compound; space group; system; method; remark; result
clean ruthenium (0001) versus OH-terminated amorphous Al2O3 (7.2 OH/nm²); -; "initial uptake of trimethylaluminium after the inhibitor acetic acid (100 Pa; a layer with a one-molecule gap in each cell wherever it stays), partial pressure of the precursor: 10 Pa"; transition-state theory on optB88-vdW//r2SCAN+rVV10 (no better than guessing on published processes); "r2SCAN+rVV10 missed its lab check on sticking probabilities; first steps on ideal surfaces, not a film's selectivity; one patch of a glass that a learned potential made; the slab has a lower form; this approach missed its lab check on selectivity; uptake on Al2O3 is rough; uptake on Ru(0001) is rough"; log10 of the uptake rate on Ru(0001) over that on Al2O3 (150 °C) -1.1
niobium disilicide; P6222, no. 180; interstitial P; RPBE + defect scattering theory; not checked against measurements; residual resistivity in the dilute limit (averaged over directions) 63.1 μΩ cm per at.%
beta-Si3N4; P63/m; Sn on Si's site, net spin 0 μB at charge 0 and 1 μB at charge -1; HISS; "one charge is never the lowest (negative U); such values missed their lab check"; "vertical photoionization energy (electron release from charge -1) 2.48 eV; vertical emission energy if radiative (hole capture at charge -1) 4.14 eV"
aqueous half-reaction [SnF4(H2O)2] + 2 e⁻ ⇌ [SnF4]²⁻ + 2 H2O; -; -; LC-ωPBE-D3(BJ)/SMD//B3LYP-D4 with no outer waters and a literature proton hydration energy; "the same calculation in ωB97M-V/SMD missed its lab check; the method's mean absolute error on like measurements is 0.44 V"; standard reduction potential vs SHE -0.32 V
aluminum; Fm-3m, no. 225; N interstitial migration, at the highest-energy saddle point for 3D diffusion, N coordinated by 4 Al; r2SCAN; -; "shortest N-Al distance 1.84 Å; distance of N from the nearest ideal Al site 1.55 Å; length of N's hop 1.52 Å"
As2Se3; C2/m; interstitial B; r2SCAN+rVV10 with HSE06 band edges; "a charge may not be stable; a lower state may be missing; this method missed its lab check"; "transition level above valence band (+3/+1) 0.24 eV; transition level below conduction band (+3/+1) 0.82 eV; transition level above valence band (+1/-3) 0.84 eV; transition level below conduction band (+1/-3) 0.22 eV"
W adatom on bare GaN(10-10); -; -; r2SCAN+rVV10; "this method missed its lab check on metal adatoms; a lower site may have been missed; the adatom is metastable, as it's lower once it enters or rearranges the surface; functionals disagree on its spin"; adsorption energy from the free atom (negative if bound) -4.197 eV
α-cristobalite SiO2(101) with 4.9 single silanols per nm²; -; "C atom (in C2F3O2; bonded to 3 F and C) of the adsorbed product of the step OH* + CF3COOH → O2CCF3* + H2O, coverage 0.61 per nm²"; r2SCAN+rVV10; the product may have lower forms; "shortest bond length C-F 1.33 Å; longest bond length C-F 1.35 Å; bond length C-C 1.55 Å; height above the adsorbate-free surface's top heavy atom 2.2 Å"
CH3C(N)NCH2O(a) → CH3C(N)NCHO(a) + H(a) on the Cu(111) facet; -; -; r2SCAN+rVV10//rev-vdW-DF2; the same calculation in rev-vdW-DF2 missed its lab check; activation barrier from the adsorbed reactant 0.79 eV
bare TiN(100); -; "surface N atom (bonded to 5 Ti, and to Hf of the adsorbate; 0.2 Å above the adsorbate-free surface's top heavy atom) beside the adsorbed product of the step Hf(NEtMe)4 → Hf(NEtMe)3* + NEtMe*, coverage 0.86 per nm²"; r2SCAN+rVV10; the product may have lower forms; "shortest bond length N-Ti 2.20 Å; longest bond length N-Ti 2.25 Å; bond length N-Hf (to the adsorbate) 2.07 Å"
diamond cubic silicon; Fd-3m, no. 227; substitutional C dopant, 1e20 neutral defects per cm³ at 300 K, in the relaxation time approximation; PBEsol (partly with r2SCAN force constants) + T-matrix and Boltzmann transport; the same calculation in r2SCAN missed its lab check; "phonon frequency (below which 50% of the heat is carried) 1.8 THz; phonon mean free path (below which 50% of the heat is carried) 1200 nm"
interstitial H in amorphous In-Ga-Zn oxide (In:Ga:Zn = 3:1:1); -; mean over samples, Fermi level at the conduction band minimum, against ½H2; r2SCAN; "a learned potential made the glass; the activation energy is too high, to judge by measurements"; lowest formation energy plus long-range migration barrier (charge +1) -0.13 eV
gaseous PbMe⁻; -; triplet, anion of: methyllead; PBE0-D3(BJ)//ωB97X-D3(BJ); the singlet is spin-contaminated, so the true gap is probably about twice this; electronic energy of the singlet relative to the triplet 0.23 eV
carbon substituted for silicon at the (011) twin boundary in MnP-structured NiSi; -; Γ = 1/0.66 atoms/nm²; RPBE; not checked against measurements; Rice-Wang change in the work of separation per solute atom (negative if embrittling) (solute at its most stable site on either fracture surface) -0.75 eV
m-hafnium dioxide; -; interstitial W, charge -3, spin 1/2, about C1 symmetry, nucleus: Hf with 7 O at 2.05 to 2.24 Å, 4.4 Å from the atom with the most spin; HSE06; this charge is never the stable one; "net spin on the atom (in its Voronoi cell) 0.007 electrons; net d spin on the atom (in its PAW sphere) 0.006 electrons"
Ga and Y co-doped wurtzite AlN (8.33% and 8.33% of cation sites, respectively); -; stress-free, Al40Ga4Y4N48 SQS supercell, one configuration; LDA; -; longitudinal sound speed along c at open circuit 9.62 km/s
HfI4 on θ = 0.25 ML O (fcc hollows, 2×2) on Ir(111); -; undissociated, 0.98 molecules/nm²; r2SCAN+rVV10; "partly dissociated, with a bond stretched by over 18%; at best metastable, as a reacted form is lower in r2SCAN+rVV10; a bond of the surface opens"; "deformation energy of the surface 2.34 eV; deformation energy of the adsorbate 3.99 eV; interaction energy of the deformed adsorbate and surface -10.76 eV; nonlocal dispersion term of the adsorption energy -1.31 eV; zero-point energy change on adsorption 0.02 eV; highest harmonic wavenumber of the adsorbate 182 cm-1"
elementary step Ta(NH)Cl3* → TaNCl3* + H* on the N-terminated (10-11) surface of ε-phase TaN; -; -; rev-vdW-DF2; -; "N-H distance in the transition state (breaking bond) 1.35 Å; magnitude of the transition state's imaginary frequency (rigid slab) 1323 cm-1; net Bader charge on the adsorbate in the transition state -1.03 e; zero-point correction to the forward barrier -0.20 eV"
alpha-aluminium oxide; R-3c, no. 167; vacancy–Ge complex (V_Al–Ge_Al), charge -1, spin 1/2, about C1 symmetry, nucleus: Al with 6 O at 1.86 to 1.94 Å, 1.89 Å from the atom with the most spin; HSE06; -; "quadrupole coupling eQVzz/h of ²⁷Al -3.67 MHz; field-gradient asymmetry η 0.64; net spin on the atom (in its Voronoi cell) -0.005 electrons; net s spin on the atom (in its PAW sphere) -0.002 electrons; net p spin on the atom (in its PAW sphere) -0.004 electrons; net d spin on the atom (in its PAW sphere) -0.001 electrons"
gaseous Zn(SiH2Cl)Cl; -; -; ωB97X-D3(BJ); -; dipole moment 1.93 D
amorphous InGaZnO4 (cooled at 3 K/ps); -; "In atom (bonded to 5 O; to 6 O without the defect; 2.75 Å from the defect) at interstitial H (charge -1; as a hydroxyl; nearest metals Ga at 2.4 Å, Ga at 2.4 Å, In at 2.6 Å, In at 2.7 Å and In at 2.9 Å)"; r2SCAN; "such values missed their lab check, which had only other elements; a learned potential made the glass; metals trap two of the electrons, and in HSE06 such forms are almost never as stable as charge +1"; "quadrupole coupling C_Q of ¹¹⁵In 382 MHz; field-gradient asymmetry η 0.17"
wurtzite aluminum nitride; P63mc, no. 186; Ti incorporated on the Al sublattice, charge +1, atom: N with 3 Al at 1.91 to 1.93 Å and 1 Ti at 1.92 Å, 1.9 Å from the defect; HSE06 ΔSCF on r2SCAN geometries; such values missed their lab check; core-level N 1s binding-energy shift (relative to the perfect crystal) 0.77 eV
rock-salt barium monoxide; -; -; r2SCAN+rVV10 with PBEsol's Born charges and ε∞; the soft mode is very sensitive to the pseudopotentials; static dielectric constant (at 0 K) 53.1
isolated neutral V–Ge atom pair; -; lowest electronic state found, unrestricted calculation; scalar-relativistic r2SCAN; -; "net number of unpaired spins (1.2 Å apart) 3; net number of unpaired spins (1.3 Å apart) 3; net number of unpaired spins (1.4 Å apart) 3; net number of unpaired spins (1.5 Å apart) 3; net number of unpaired spins (1.6 Å apart) 3"